Calculated properties

Q: What does rev-vdW-DF2 give for Sc₂CCl₂ (R3̄m)?
A: The formation energy is -1.73 eV per atom.

Q: What does HSE give for MgZnS₂ (Pna2₁)?
A: The calculated least direct gap is 4.03 eV.